First-principles data

RPBE//rev-vdW-DF2 predicts that Al(CH3CH(CH2)CH3)3 adsorbed on Al-terminated θ-CuAl2(001) precovered with 5.5 I per nm² (in-plane cell area 1.83 nm²) (remark: the same calculation in rev-vdW-DF2 missed its lab check on clean surfaces; it may split as it lands; an adsorbed state may be short-lived; the search may have missed a lower arrangement of the layer; it binds differently on the clean surface) has an adsorption energy difference from the bare surface (positive if weaker) of 0.35 eV.

HSE06 on r2SCAN geometries gives an O atom (bonded to 1 In and 2 Ga; 2.77 Å from the defect) at an O vacancy holding one H (charge -1; as H on metal; the missing O was bonded to 3 Ga; nearest metals Ga at 1.8 Å, Ga at 1.8 Å, Ga at 2.6 Å, Ga at 3.4 Å and Ga at 3.5 Å) in a-In-Ga-O (cation ratio In:Ga = 1:5) (remark: such values missed their lab check; a learned potential made the glass; metals trap two of the electrons, and in HSE06 such forms are almost never as stable as charge +1; includes a lasting rearrangement of the glass) a ¹⁷O quadrupolar coupling constant C_Q of -3.43 MHz.

DFT-PBEsol gives volume diffusion of tantalum in rhodium (remark: the same calculation in r2SCAN missed its lab check) a relative stability of substitutional Ta (energy above the lowest-energy Ta state there) of 0.00 eV and a ΔE(Ta_Rh–V_Rh) vs. the lowest-energy Ta configuration there of 1.94 eV.

r2SCAN+rVV10 gives the removal of one surface atom as GaCl3(g) on NH$_{2}$/NH$_{3}$-terminated GaN(0001) (3:1, one ligand on every top Ga) after NH$_{2}$-to-Cl exchange at 8.6 sites/nm² (surface area of 1.05 nm² per cell) (remark: not checked against measurements; an upper bound; the polar slab has an unscreened field) a minimum removal energy over the sites sampled, any ligands coming from the surface of 4.91 eV.

r2SCAN+rVV10 gives MoCl$_{5}$ adsorbed on low-cristobalite SiO$_{2}$(101) with a surface Si–CH$_{3}$ density of 4.9 nm⁻² (molecularly adsorbed at 0.61 per nm²) (remark: at best metastable, as a reacted form is lower in r2SCAN+rVV10) an energy cost of deforming the surface to its adsorbed geometry of 0.03 eV, a distortion energy of the adsorbate, E$_{dist}$,ads of 0.01 eV, a ΔE$_{int}$ of the deformed adsorbate and slab of -0.42 eV, an adsorption energy contribution from nonlocal vdW correlation of -0.32 eV, an adsorption-induced change in zero-point energy of 0.02 eV and a largest harmonic wavenumber of the adsorbed species of 449 cm-1.

r2SCAN with semicore states predicts that an O atom (bonded to 2 Ga and 1 Zn at 1.82 to 2.05 Å) in a-Ga-Zn-O (cation ratio Ga:Zn = 5:1) (undefected host, quenched structure no. 4) (remark: such values missed their lab check; a learned potential made the glass) has a ¹⁷O quadrupolar coupling constant C_Q of 5.58 MHz.

PBEsol on r2SCAN+rVV10 geometries gives a perovskite superlattice with SrTiO$_{3}$ and BaZrO$_{3}$ layered parallel to the (111) plane (alternating 1 and 1 cation layers, zero stress, space group I$\bar{4}$, pseudocubic axes with a ≤ b ≤ c) (remark: not checked against measurements; its symmetry isn't settled) a site-averaged aa component of the O Born effective charge tensor of -3.08 e, a ⟨Z*$_{bb}$⟩ of O of -3.08 e and a mean Z*$_{cc}$(O) of -3.10 e.

DFT-r2SCAN gives an O atom (bonded to 3 Ga; 3.89 Å from the defect) at interstitial H (charge -1; as H on metal; nearest metals Ga at 1.7 Å, Ga at 1.9 Å, Ga at 2.8 Å, Ga at 3.2 Å and Ga at 3.3 Å) in amorphous Ga$_{2}$O$_{3}$ (a-Ga$_{2}$O$_{3}$) (remark: not checked against measurements; a learned potential made the glass; usually not the lowest form at this charge; without the cell's charged background, about 0.2 eV higher per unit of positive charge; with the core hole its sign may differ) a ΔE$_{B}$(O 1s, initial state) with respect to the pristine-film O average of 0.42 eV and an initial-state O 1s core-level binding energy shift relative to the same atom in the defect-free structure of -0.08 eV.

DFT-PBEsol predicts that polar orthorhombic (Pca21) HfO2 with Mg on 6.25% of the cation sites and compensating vacancies on 3.12% of the O sites (clamped to the polar phase's (111) plane at 0% biaxial strain, in its own lowest orientation, one quasi-random Hf30Mg2O62 cell) (remark: not checked against measurements) has a calculated energy gap (counting any defect levels) of 3.85 eV.

BEEF-vdW on rev-vdW-DF2 geometries gives an ordered monolayer of the thiol C8H18S (R-SH → RS* + ½ H2, R = octyl) on bare NiAl(110) surface (3.46 molecules/nm², 2 per cell) (remark: this kind of calculation missed its lab check; such changes were mostly too negative) an overlayer-induced change in work function ΔW of -0.99 eV.

DD-r2SCAN gives $\mathrm{Si_{Al}}$ in alpha-Al$_{2}$O$_{3}$ (net magnetization 1 μB (q = 0), 0 μB (q = -1), metastable geometry for q = -1) (remark: one charge is never the lowest (negative U); such barriers missed their lab check, and real ones can be far lower) a classical electron capture barrier at charge 0 from the configuration coordinate diagram of 0.00 eV and a nonradiative electron capture barrier in the Marcus approximation, charge state 0 before capture of 0.00 eV.

r2SCAN+rVV10 gives the reaction Br* + H* → HBr(g) (recombinative desorption) at the two atoms of the upper terrace's last dimer (Si-Br and Ge-H) on otherwise H-terminated Si(001)-(2×1) with rebonded SB steps (A = 4.73 nm² per surface cell) (remark: this method missed its lab check on barriers; a lower path may exist; no saddle was found) an E$_{act}$ of 2.71 eV.

ωB97M-V/SMD//B3LYP-D4 gives the second transition state in the aqueous cleavage of the Sn-O bond of Sn(OH)3-OSn(OH)3 (a cluster model of SnO2) by oxalic acid (3 further explicit waters, etchant at 1 mol/L, a path on which the metal first binds the new group; at this point: Sn-O forms) a Wiberg bond index (WBI) for the Sn-O bond to the departing group of 0.44, a q$_{IAO}$(central Sn) of 1.97 e, an IAO charge on the leaving O of -0.83 e and a forming-bond Sn–O Wiberg index of 0.06.

r2SCAN+rVV10//rev-vdW-DF2 predicts that the reaction SiCl3I* → SiCl2I* + Cl* on Mo/Si-terminated tetragonal MoSi2(110) (remark: not checked against measurements) has a reaction energy at infinite separation of the adsorbed species of -0.64 eV.

DFT-r2SCAN predicts that an In atom (bonded to 6 O; 3.69 Å from the defect) at an O vacancy holding one H (charge -1; as H on metal; the missing O was bonded to 1 In and 2 Zn; nearest metals Zn at 1.8 Å, In at 1.9 Å, Zn at 1.9 Å, In at 3.1 Å and Ga at 3.5 Å) in amorphous In-Ga-Zn-O (In:Ga:Zn = 3:1:2) (remark: such values missed their lab check, which had only other elements; a learned potential made the glass; it may ionize in a larger cell; metals trap two of the electrons, and in HSE06 such forms are almost never as stable as charge +1) has a nuclear quadrupole interaction constant C_Q(¹¹⁵In) of -255 MHz and a quadrupolar asymmetry of 0.49.

DD-r2SCAN gives Ga on As's site next to Si on As's site in zinc-blende GaAs (F-43m) (in its lowest form at each charge) (remark: the spin is unsure) a minimum principal component of the elastic dipole tensor, charge state +1, Fermi level at the valence band maximum (positive for expansion) of -1.8 eV, a median eigenvalue of P$_{ij}$ for q = +1 and E$_{F}$ = E$_{v}$ (positive = lattice expansion) of 5.1 eV and a P$_{1}$ in the +1 charge state for E$_{F}$ = E$_{v}$ (elastic dipole principal values ordered P$_{1}$ ≥ P$_{2}$ ≥ P$_{3}$, positive for dilatation of the crystal) of 5.3 eV.

r2SCAN+rVV10 predicts that the band of the Si-N stretch of NH bonded to Hf and Si (one mode per cell) at the reacting site before the step N-Hf(NH2)(NEtMe)2* + NH3 → N-Hf(NH2)2(NEtMe)* + HNEtMe (earlier: Hf(NEtMe)4 binds at N-H and loses NEtMe as HNEtMe, then NH3 replaces the grafted group's NEtMe with NH2, releasing HNEtMe) on (0001) surface of β-Si$_{3}$N$_{4}$ bearing 6.0 NH$_{2}$ and 6.0 NH per square nanometer (in-plane cell area of 1.5 nm²) has an average interatomic distance in the bonds that stretch of 1.702 angstrom, a longitudinal interatomic force constant (Cartesian IFC) of the bond of 21.3 eV/Å² and a participation of the named motion in the band of 45 %.

ωB97M-V/SMD//B3LYP-D4 with no outer waters and a literature proton hydration energy gives the aqueous-phase process [Zr(C$_{2}$H$_{3}$O$_{2}$)(OH)(H$_{2}$O)$_{5}$]²⁺ + H$_{2}$O → [Zr(C$_{2}$H$_{3}$O$_{2}$)(OH)$_{2}$(H$_{2}$O)$_{5}$]⁺ + H⁺ (ligand, in any protonation state: acetate) (remark: this method missed its lab check; the method's mean absolute error on like measurements is 4.1 log units) an ionisation constant pKa at 25 °C of 2.3 and a ΔG° of reaction at 25 °C of 12.9 kJ mol⁻¹.

ωB97M-V/SMD//B3LYP-D4 predicts that aqueous-phase Si-N cleavage by HF + H$_{3}$PO$_{4}$ in Si(OH)F$_{2}$-NHSiH$_{3}$ (SiN cluster model) (extra explicit H2O: 3, etchant: 1 mol/L, preassociated, mechanism: associative) (remark: this method missed its lab check; the change with temperature is unreliable; ωB97M-V's Si-N barriers are far below those from measured etch rates) has a maximum Gibbs energy rise from the reactants or any minimum to a later transition state at 80 °C of 50.7 kJ mol⁻¹, a base-10 logarithm of the per-bond Eyring rate in s⁻¹ at 80 °C and a pre-associated etchant concentration of 1 mol L⁻¹ of 5.4, a maximum Gibbs energy rise from the reactants or any minimum to a later transition state at 160 °C of 66.7 kJ mol⁻¹ and a base-10 logarithm of the per-bond Eyring rate in s⁻¹ at 160 °C and a pre-associated etchant concentration of 1 mol L⁻¹ of 4.9.

ωB97M-V//r2SCAN+rVV10 predicts that F2 adsorbed on hydroxylated wurtzite ZnO(10-10), with 3.0 terminal OH, 3.0 bridging OH and 3.0 H2O per nm² (coverage 0.75 per nm², reacted: split into OHF (with OH from the surface, unbound) and F (on Zn), 1 F-F bond opened) (remark: not checked against measurements; other products may be lower) has a reactive adsorption energy E$_{ads}$ vs. gas-phase adsorbate (more negative = stronger binding) of -2.20 eV.

DFT-HSE06 gives the $\mathrm{F_{O}}$-$\mathrm{N_{O}}$ associate in rutile GeO$_{2}$ (charge +1, spin 1/2, about C2v symmetry, nucleus: Ge with 4 O at 1.81 to 1.89 Å, 1 N at 1.89 Å and 1 F at 2.07 Å, 1.89 Å from the atom with the most spin, mean of 2 alike) a germanium-73 quadrupole coupling constant (QCC) of 44.6 MHz, a η$_{EFG}$ of 0.61, a N↑ − N↓ in the atom's Voronoi cell of -0.008 electrons, a PAW-sphere s spin population of the atom of -0.007 electrons, a l = 1 component of the spin population in the atom's PAW sphere of -0.010 electrons and an atomic d spin population ρ$_{d}$ (PAW sphere) of 0.002 electrons.

DD-r2SCAN predicts that $\mathrm{Al_{N}}$ in AlN (total magnetization (μB): 3 for q = +1, 2 for q = 0) has a configuration coordinate displacement ΔQ for the +1/0 transition of 2.10 amu^½ Å and a largest atomic displacement between the +1 and 0 charge states of 0.27 angstrom.

DFT-r2SCAN gives Cr migration by the interstitial mechanism in anatase TiO2 (I41/amd) (path: the lowest for long-range travel, charge +3) (remark: a rival form or path lies close; the supercell may bias an open shell's anisotropy; not checked against measurements) an E$_{m}$(ΔV/V$_{0}$ = -1.5%, hydrostatic strain) of 1.102 eV, an E$_{m}$(ΔV/V$_{0}$ = +1.5%, hydrostatic strain) of 1.128 eV, a migration energy at -2% biaxial strain in the (001) plane of 0.974 eV, a migration energy at +2% biaxial strain in the (001) plane of 1.249 eV, an activation energy for migration in the most favorable orientation, uniaxially stressed along [100] to -1% strain of 1.014 eV and an activation energy for migration in the most favorable orientation, uniaxially stressed along [100] to +1% strain of 1.071 eV.

DD-r2SCAN predicts that $\mathrm{Ni_{Si}}$ in Si$_{2}$N$_{2}$O (Cmc2$_{1}$, orthorhombic) (total magnetization (μB): 3 for q = -1, 2 for q = -2) (remark: such values missed their lab check) has an E$_{em}$ for electron capture at q = -1 (vertical, if radiative) of 3.13 eV, an optical ionization energy (vertical) for electron detrapping from charge -2 of 5.05 eV, a vertical emission energy for radiative hole capture at charge state -2 of 3.00 eV and a vertical optical ionization energy, hole to the valence band, initial charge state -1 of 4.91 eV.

r2SCAN on PBEsol geometries predicts that randomly placed Cu atoms on Zr sites in ZrN (Fm$\bar{3}$m, cubic) (c = 12.0/100 per lattice site, or 24% relative to Zr sites only) (remark: the lattice partly rebuilt itself on relaxing; not fully relaxed) has an electronic density of states at the Fermi energy, N(E$_{F}$) of 0.16 states/(eV atom).

rev-vdW-DF2//r2SCAN+rVV10 gives the reaction Cu(Me2amd)2* → Cu vacancy + Cu(Me2amd)2(g) (Me2amd = N,N'-dimethylacetamidinate) at a top Cu atom (originally bonded to 4 Cl) on CuCl2(001) (1.67 nm² cell) (remark: not checked against measurements; a lower magnetic state may exist; a state is an ion pair, not a neutral adsorbed molecule; a state may be metastable; an electron also moves, which the equation doesn't show; its electronic state is in doubt) an etch product desorption energy of 2.68 eV.

ωB97M-V/SMD//B3LYP-D4 gives Ga–N bond cleavage in Ga(OH)$_{2}$(H$_{2}$O)-NHGa(OH)$_{2}$(H$_{2}$O) (a cluster model of GaN) by HBr in aqueous solution (3 more waters included explicitly, 1 mol dm⁻³ etchant with its components already associated, metal first takes up the new ligand) (remark: this method missed its lab check; includes the metal's uptake of water; the metal may hold too few waters; forms with a further bridge, which can be much lower, were left out) a reactant-complex free energy at 25 °C, referenced to the free reactants of -35.3 kJ mol⁻¹ and a G$_{rel}$ of the 1st TS (forming Ga–Br bond, 25 °C, zero at separated reactants) of -26.0 kJ mol⁻¹.

DFT-HSE06 gives $\mathrm{Mg_{Sn}}$ in tetragonal rutile SnO$_{2}$ (total magnetization (μB): 1 for q = -1, 0 for q = -2) (remark: such barriers missed their lab check, and real ones can be far lower) a classical electron capture barrier at charge -1 from the configuration coordinate diagram of 0.03 eV and a nonradiative electron capture barrier in the Marcus approximation, charge state -1 before capture of 0.09 eV.

LAK on r2SCAN geometries predicts that an O atom (bonded to 1 In and 2 Ga; 2.91 Å from the defect) at an O vacancy (charge +2; the missing O was bonded to 1 In and 2 Ga; nearest metals Ga at 1.9 Å, Ga at 2.3 Å, In at 2.5 Å, In at 3.0 Å and Ga at 3.2 Å) in amorphous In-Ga-Zn-O (In:Ga:Zn = 2:3:1) (remark: such values missed their lab check; a learned potential made the glass) has a ¹⁷O quadrupolar coupling constant C_Q of 4.65 MHz.

rev-vdW-DF2 predicts that the band of the Si-O stretch of O bonded to Mo and Si (mixed with the antisymmetric Mo-O stretch of O bonded to Mo and Si; the lower in wavenumber of 2 such; one mode per cell) at the reacting site after the step O-H* + O-MoO2Cl* → (O)2MoO2* + HCl (earlier: MoO2Cl2 binds at O-H and loses Cl as HCl) on 2×1-reconstructed (100) face of silicon with each row consisting of identically oriented OH–Si–Si–H dimers (in-plane cell area of 1.2 nm²) (remark: the product may have lower forms) has an ω$_{harm}$ of 729 cm-1.

RPBE//rev-vdW-DF2 gives the reaction 2 NiCp2(g) + 3 Al(C2H5)3(g) → Ni2Al3(s) + 4 CpH(g) + 9 C2H4(g) + 5/2 H2(g) (remark: this method missed its lab check, putting depositions too far uphill) a ΔE$_{elec}$ of reaction of 2.06 eV, a reaction free energy at 200 °C with each gas at 1 bar of -5.44 eV, a reaction free energy at 300 °C with each gas at 1 bar of -6.80 eV and a reaction free energy at 400 °C with each gas at 1 bar of -8.14 eV.

r2SCAN on HSE06 geometries predicts that the $\mathrm{Y_{Zr}}$-$\mathrm{v_{O}}$ associate in zircon-type ZrSiO$_{4}$ (charge 0, spin 1/2, about Cs symmetry, nucleus: O with 1 Si at 1.63 Å and 2 Zr at 2.13 to 2.32 Å, 3.31 Å from the atom with the most spin, mean of 2 alike) (remark: this charge is never the stable one) has a N↑ − N↓ in the atom's Voronoi cell of 0.019 electrons.